Calculated properties

We ran r2SCAN on B<sub>6</sub>Mo<sub>5</sub> [Cmmm, No. 65] and found that its formation energy from the elements is -0.5 eV/atom.

When Sc3Cu4Zn2 [C2/m] is calculated with r2SCAN, the average Bader charge of Sc is 1.54 e, the average Bader charge of Cu is -0.88 e and the average Bader charge of Zn is -0.56 e.

We ran r2SCAN on AgAlGe<sub>2</sub>O<sub>6</sub> [C2/c, No. 15] and found that its volume per atom is 14 A^3/atom.

We ran r2SCAN shifted to the HSE06 gap on Na3Dy3PaS8 [R-3m] (remark: 4f levels left out) and found that its calculated offset of the absorption onset above the band gap is 0.12 eV, its direct-transition absorption onset at α = 10 × 10⁴ cm⁻¹ is 4.58 eV, its direct absorption coefficient at 589 nm is 2.2 per μm and its theoretical maximum power conversion efficiency of a 0.5 μm thick solar cell from direct absorption is 19.6 %.

When Cl<sub>7</sub>Dy<sub>2</sub>K [P2<sub>1</sub>/c, No. 14] is calculated with r2SCAN+rVV10, the formation energy from the elements is -2.7 eV/atom.

When Pd3ZnIn2 [P4/mmm] is calculated with r2SCAN, the Pd 4d PDOS at E<sub>F</sub> (states/eV/Pd atom) is 0.21, the Zn 3d PDOS at E<sub>F</sub> (states/eV/Zn atom) is 0.008, the In 5s PDOS at E<sub>F</sub> (states/eV/In atom) is 0.080 and the In 5p PDOS at E<sub>F</sub> (states/eV/In atom) is 0.32.

We ran r2SCAN on Ag<sub>3</sub>Mg<sub>4</sub>Pt<sub>2</sub> [C2/m, No. 12] and found that its intensity reflection coefficient at 450 nm is 54 %, its intensity reflection coefficient at 550 nm is 69 %, its intensity reflection coefficient at 633 nm is 82 % and its intensity reflection coefficient at 650 nm is 83 %.

We ran r2SCAN on Fe<sub>2</sub>Ir [C2/m, No. 12] and found that its worst-axis ρ<sub>0λ</sub> is 13.0 ×10⁻¹⁶ Ω m² and its degree of spin polarization of the current is 58 %.